formula; symmetry; case; functional; remark; result
Re_4 cluster on monolayer WS2; -; lowest-energy structure found, unreacted with the surface; r2SCAN+rVV10; "this method missed its lab check; the intact adatom is only metastable; rests on an intact structure that is metastable against reacting with the surface"; binding energy per atom relative to isolated adatoms (positive = bound) 2.95 eV
α-cristobalite SiO2(101) surface with 4.9 single silanol groups per nm²; -; "band of the O-H stretch of hydrogen-bonded OH bonded to Si (the lower in wavenumber of 2 such; one mode per cell) at the reacting site after the step Hf-O-H* + AlMe3 → Hf-O-AlMe2* + CH4 (earlier: HfCl4 binds at O-H and loses Cl as HCl, then H2O replaces the grafted group's Cl with OH, releasing HCl (three times)), cell covering 1.6 square nanometres"; rev-vdW-DF2; "not checked against measurements; the product may have lower forms"; absolute IR intensity A per cell (E-field perpendicular to the surface) 380 km/mol
CH3 adsorbed on Ir(111) precovered with 1.9 hfac per nm²; -; 1.61 nm² cell, hfac: hexafluoroacetylacetonate; r2SCAN+rVV10//rev-vdW-DF2; the same calculation in rev-vdW-DF2 missed its lab check on clean surfaces; E_ads (negative if bound) -2.05 eV
bare Ru(0001); -; band of the symmetric Ru-C stretch of CH bonded to two C and Ru (one mode per cell) at the reacting site after the step RuCp2 → C10H9Ru* + H* (RuCp2 dissociates at a C-H bond of a ring), 1.0 nm² cell; rev-vdW-DF2; the product may have lower forms; average length of the stretching bonds 2.195 Å
interstitial H at the (110) twin boundary in monoclinic HfO2; -; charge state q = -1, one solute per 1.15 nm² of boundary; DFT-r2SCAN; "not checked against measurements; no finite-size charge correction"; segregation energy of the most favorable segregation site, with respect to an interstitial site in bulk HfO2 (negative for binding) -0.37 eV
tetragonal GeO2; -; Ni incorporated on the Ge sublattice (Ni(Ge)), charge -1, spin 1/2, about D2h symmetry, nucleus: Ge with 6 O at 1.81 to 1.92 Å, 3.43 Å from the atom with the most spin, mean of 4 alike; DFT-HSE06; the isotropic part lacks core polarization; "isotropic ⁷³Ge hyperfine constant -3.30 MHz; ⁷³Ge anisotropic hf coupling A_aniso (A∥ = A_iso + 2A_aniso) -0.26 MHz"
O-vacancy defect near the interface between SiO2 and GaN(1-100); -; site in the amorphous SiO2 film, 2.3 Å off interface 1, CN = 2 (Si); TASK; "one site in one model; the same calculation in HSE06 missed its lab check"; U_eff (q = +1) -0.54 eV
wurtzite CdS (P63mc) with In on 2.78% of the Cd sites (5.5×10²⁰ cm⁻³); -; periodic array of neutral dopants, at the undoped r2SCAN+rVV10 lattice, no spin-orbit coupling; HSE06 on r2SCAN geometries; this method missed its lab check; "computed energy gap change of the dopant-free host with an equal number of excess electrons in a homogeneous neutralizing background -0.070 eV; increase in the absorption threshold energy on adding the same number of electrons to the undoped host in jellium 1.053 eV; electron optical mass in the jellium-doped pure host at equal carrier density 0.354 m_e; unscreened plasma energy ħω_p of the undoped host at the same electron density in jellium 1.47 eV"
diamond cubic Si; Fd-3m; Au on Si's site next to interstitial vanadium (V, which isn't a vacancy), charge 0, spin 1, about C3v symmetry, nucleus: Si with 4 Si at 2.32 to 2.42 Å and 1 V at 2.51 Å, 2.51 Å from the atom with the most spin, mean of 3 alike; DFT-HSE06; -; "net unpaired spin inside the atomic Voronoi polyhedron 0.020 electrons; net s-electron spin within the atom's projector augmented-wave sphere -0.008 electrons; net p-electron spin within the atom's projector augmented-wave sphere -0.017 electrons; integrated d spin density inside the atomic PAW sphere 0.011 electrons"
the second intermediate in the aqueous oxidation of the Si-H bond of Si(SiH3)2(OH)-H (a cluster model of silicon) by H2O2 with HCl; -; "3 further explicit waters, etchant at 1 mol/L, its parts already together, multistep oxidation; at this point: adduct"; ωB97M-V/SMD//B3LYP-D4; -; "bond order (Wiberg) of the Si–H linkage to the departing fragment 0.93; partial charge on the central Si from IAO population analysis 0.61 e; IAO charge q(H) of the leaving atom -0.14 e"
interstitial H near the HfO2/Si(001) interface; -; 0.1 Å into the amorphous HfO2 from interface 2, the lower (001) face of Si against HfO2, bonded to 1 O at charge +1, bonded to 1 H at charge -1; DFT-HSE06; "one site in one model; its depth differs with its charge"; "total spin moment in charge state +1 0.00 μB; shortest bond distance from the H atom, to a neighbouring O, charge state +1 0.961 Å; IAO atomic charge of H for the defect in charge state +1 0.40 e"
hydroxylated α-Al2O3(0001) (15.3 bridging OH/nm²); -; "surface O atom (bonded to H and 2 Al, and to Al of the adsorbate; level with the adsorbate-free surface's top heavy atom) beside the adsorbed product of the step O-AlMe(OiPr)* + H2O → O-Al(OH)(OiPr)* + CH4 (earlier: AlMe2(OiPr) monomer binds at O-H and loses Me as CH4), surface coverage 0.73 nm⁻²"; PBEsol ΔSCF on r2SCAN+rVV10 geometries; "its lab check passed, but had no case like this; the product may have lower forms"; "O 1s binding energy (referenced to the vacuum level of the adsorbate-free surface, calibrated to one measured line) 536.22 eV; O 1s binding energy shift relative to the substrate peak 1.88 eV"